Calculated properties

[DFT (r2SCAN)] Ge1 Mg2 Pt1 (space group P6_3/mmc): Pt 5d orbital occupancy per atom = 9.2, normalized first moment of the occupied Pt 5d projected density of states about EF = -4.53 eV, Ge 4s orbital occupancy per atom = 1.6, normalized first moment of the occupied Ge 4s projected density of states about EF = -9.54 eV, Ge 4p orbital occupancy per atom = 3.6, normalized first moment of the occupied Ge 4p projected density of states about EF = -4.04 eV
[r²SCAN+rVV10] Ce1 Cl2 Cs2 I4 (space group C2/m): energy above the convex hull = 37 meV atom⁻¹, cohesive energy Ec = 3.44 eV per atom, mass per unit volume = 4.40 g/cc, heat of formation with spin-orbit effects included = -1.847 eV per atom
[DFT (r2SCAN)] Au1 Ir2 Ta2 (space group P4/mbm): unscreened Drude plasma energy = 4.44 eV, smallest principal Drude plasma energy ħω_p = 4.21 eV, first (lowest) plasmon energy = 15.32 eV, percentage of solar radiation absorbed by an opaque slab = 45 %, daylight transmittance of a 10 nm film = 22 %, width of the energy range where the principal components of Re ε differ in sign = 0.00 eV
[r²SCAN+U] As2 Cs1 O8 Pu1 (space group P-3): electric field gradient Vzz at Cs = 9.35 ×10²¹ V/m², asymmetry parameter of the electric field gradient at Cs = 0.00, magnitude of CQ(Cs) = 0.775 MHz, maximum cesium nuclear quadrupole resonance (NQR) frequency = 0.166 MHz, electric field gradient Vzz at As = -11.7 ×10²¹ V/m², asymmetry parameter of the electric field gradient at As = 0.00
[DFT (r2SCAN)] Al5 Rh6 Si1 (space group Immm): formation energy = -1.1 eV per atom
[DFT (r2SCAN)] Ge3 Pt1 Sr2 (space group Pmm2): formation energy = -0.8 eV per atom
[r²SCAN+rVV10] Cl1 Cs1 I2 Sn1 (space group Cm): computed direct band gap with SOC = 0.23 eV
[r²SCAN+rVV10] F1 S1 Sb1 (space group Pnma): electric field gradient Vzz at Sb = -28.0 ×10²¹ V/m², asymmetry parameter of the electric field gradient at Sb = 0.04, magnitude of CQ(Sb) = 368 MHz, maximum antimony nuclear quadrupole resonance (NQR) frequency = 110 MHz, electric field gradient Vzz at S = 6.06 ×10²¹ V/m², asymmetry parameter of the electric field gradient at S = 0.54
[DFT (r2SCAN)] Al1 Ho1 Ni1 (space group P-62m): volume per atom = 18 Å^3/atom
[DFT (r2SCAN)] Ni3 Pd2 Pt3 (space group Pmmm): volume per atom = 14 Å^3/atom
[DFT (r2SCAN)] Ga1 Pd7 (space group Fm-3m): electric field gradient Vzz at Ga = 0.00 ×10²¹ V/m²
[r²SCAN+rVV10] zirconium triselenide (ZrSe3) (space group Cmcm) (remark: elastically unstable): elastic constant C44 = 16.6 GPa, elastic constant C55 = 23.4 GPa, elastic constant C66 = -9.3 GPa
[DFT (r2SCAN)] Sc6CuAu5 (space group Cmmm): reflection dip wavelength λ_dip = 500 nm, dip reflectivity R_dip = 25 %
[r²SCAN shifted to the HSE06 gap] PaVO4 (space group Cmmm): index of refraction along a at a wavelength of 589 nm = 2.20, real part of the refractive index for E ∥ b at 589 nm = 2.22, refractive index for 589 nm light polarised parallel to the c-axis = 2.20
[r²SCAN+rVV10 shifted to the HSE06 gap] As1 Cl1 S1 (space group P2_1/c): lowest photon energy with direct absorption coefficient α_dir ≥ 1 μm⁻¹ = 3.22 eV, computed absorption edge offset above Eg = 0.25 eV, lowest photon energy with direct absorption coefficient α_dir ≥ 10 μm⁻¹ = 3.88 eV, direct-transition absorption coefficient α(589 nm) = 0.00 per μm, ideal solar cell efficiency for a 0.5 μm thick absorber with direct absorption only = 2.5 %
[r²SCAN+rVV10] Cu1 Fe1 Rb2 Se4 (space group Fddd): N_3d(EF) of Cu in states/(eV·Cu atom) = 0.25, N_3d(EF) of Fe in states/(eV·Fe atom) = 0.19, N_4p(EF) of Se in states/(eV·Se atom) = 0.33
[DFT (r2SCAN)] CrRh2Ir (space group Amm2): Bader volume averaged over Cr sites = 9.2 Å3, Bader volume averaged over Rh sites = 14.4 Å3, Bader volume averaged over Ir sites = 16.3 Å3
[r²SCAN+rVV10] Ca3 Ga1 Na3 Sb4 (space group P6_3mc): computed direct band gap with SOC = 0.25 eV
[r²SCAN+rVV10] C8H20Br4N2Pb (space group P2_1/c): Pb 6p orbital occupancy per atom = 1.2, band center ε_6p − E_VBM of occupied Pb states = -2.81 eV, C 2p orbital occupancy per atom = 3.0, band center ε_2p − E_VBM of occupied C states = -4.98 eV, Br 4p orbital occupancy per atom = 5.5, band center ε_4p − E_VBM of occupied Br states = -1.73 eV
[DFT (r2SCAN)] LaY2Mg3Ir2Pt (space group Amm2): unscreened Drude plasma energy = 2.85 eV, smallest principal Drude plasma energy ħω_p = 2.34 eV, first (lowest) plasmon energy = 12.24 eV, −ε1/ε2 at 633 nm = 0.15, percentage of solar radiation absorbed by an opaque slab = 40 %, daylight transmittance of a 10 nm film = 24 %
[DFT (r2SCAN)] Li3EuMnN3 (space group R-3): computed minimum direct energy gap = 0.32 eV
[DFT (r2SCAN)] Cu1 Pt1 Rh1 Zn1 (space group F-43m) (remark: metallic, and in good metals electrons carry most of the heat): K/μ = 3.35, longitudinal wave speed cL = 4.66 km s⁻¹, shear sound velocity = 2.15 km s⁻¹, average sound speed v_avg = 2.42 km s⁻¹, ΘD = 304 K, lower limit of lattice thermal conductivity = 0.89 W m⁻¹ K⁻¹
[DFT (r2SCAN)] Au2 Ga1 Sc2 (space group P4/mbm): Sc 3d orbital occupancy per atom = 1.9, normalized first moment of the occupied Sc 3d projected density of states about EF = -2.40 eV, Au 5d orbital occupancy per atom = 9.5, normalized first moment of the occupied Au 5d projected density of states about EF = -5.42 eV, Ga 4s orbital occupancy per atom = 1.4, normalized first moment of the occupied Ga 4s projected density of states about EF = -6.14 eV
[DFT (r2SCAN)] C15 Pr12 Re5 (space group P-62m): plasma energy ħω_p = 1.17 eV, √⟨v_F²⟩ = 2.03 ×10⁵ m/s, ρλ = 81.3 ×10⁻¹⁶ Ω m², min. plasma freq. = 0.93 eV, maximum plasma energy ħω_p = 1.55 eV, ρ × λ (best axis) = 51.8 ×10⁻¹⁶ Ω m²
[GW (G₀W₀@r²SCAN)] Rb1 Sm1 Te2 (space group R-3m) (remark: 4f levels left out): computed minimum direct energy gap = 3.47 eV, Z_VBM = 0.78, quasiparticle residue at the bottom of the conduction band = 0.79, computed fundamental gap including spin–orbit effects = 2.32 eV, computed direct band gap with SOC = 3.25 eV
[r²SCAN+rVV10] P2 Pm1 S7 Tl2 (space group C2/m) (remark: 4f levels left out): computed Eg = 2.4 eV
[DFT (r2SCAN)] Y3Ru2Al9 (space group Immm): reflectivity at 450 nm = 50 %, reflectivity at 550 nm = 55 %, reflectivity at 633 nm = 53 %, reflectivity at 650 nm = 54 %
[DFT (r2SCAN)] Ba2 O6 Pa1 Zr1 (space group P4/mmm): unscreened Drude plasma energy = 1.20 eV, smallest principal Drude plasma energy ħω_p = 0.39 eV, first (lowest) plasmon energy = 0.89 eV, optical transparency window width ΔE above the plasmon = 4.49 eV, percentage of solar radiation absorbed by an opaque slab = 86 %, daylight transmittance of a 10 nm film = 95 %
[DFT (r2SCAN)] Eu1 Mg1 Pd1 (space group Pnma): Bader volume averaged over Eu sites = 22.1 Å3, Bader volume averaged over Mg sites = 9.2 Å3, Bader volume averaged over Pd sites = 39.0 Å3
[hybrid DFT (HSE06)] Ag2 S2 Sn1 Te1 (space group Cmc2_1): computed Eg = 1.1 eV
[DFT (r2SCAN)] Ga2P3O9F3 (space group P63/m): electric field gradient Vzz at F = 17.0 ×10²¹ V/m², asymmetry parameter of the electric field gradient at F = 0.03
[r²SCAN+rVV10] Br5 Fr4 K1 (space group I4/m): Bader volume averaged over Fr sites = 45.7 Å3, Bader volume averaged over K sites = 24.3 Å3, Bader volume averaged over Br sites = 48.7 Å3